Calculated properties

Within DFT-r2SCAN, SrAcAl3O7 in Cmm2 (at 600 K) is found to have a phonon thermal conductivity along the a axis of 2.2 W/m·K, a κ_lat (b axis) of 2.6 W/m·K and a κ_lat (c axis) of 1.8 W/m·K. Within DFT-r2SCAN, CdHPO3 in R-3 (at 600 K) is found to have a lattice contribution to the thermal conductivity of 1.2 W/m·K, an isotopically pure lattice thermal conductivity of 1.2 W/m·K, a κ_ph with boundary scattering for 100 nm grains of 1.1 W/m·K, a lattice thermal diffusivity α_L of 0.45 mm²/s, an isochoric heat capacity per unit volume of 2.72 MJ/(m³ K) and a heat-capacity-weighted anharmonic linewidth (% of frequency) of 7.6. Ba4Hf3TiO12 in Amm2 (at 600 K) was studied in DFT-r2SCAN, where its lattice contribution to the thermal conductivity equals 3.1 W/m·K, its isotopically pure lattice thermal conductivity equals 3.1 W/m·K, its κ_ph with boundary scattering for 100 nm grains equals 2.7 W/m·K, its lattice thermal diffusivity α_L equals 1.1 mm²/s, its isochoric heat capacity per unit volume equals 2.75 MJ/(m³ K) and its heat-capacity-weighted anharmonic linewidth (% of frequency) equals 4.6. Within DFT-r2SCAN, Zn2InTaN4 in Pmn2_1 (at 300 K) is found to have a lattice contribution to the thermal conductivity of 32 W/m·K, an isotopically pure lattice thermal conductivity of 35 W/m·K, a κ_ph with boundary scattering for 100 nm grains of 13 W/m·K, a lattice thermal diffusivity α_L of 14 mm²/s, an isochoric heat capacity per unit volume of 2.39 MJ/(m³ K) and a heat-capacity-weighted anharmonic linewidth (% of frequency) of 0.56.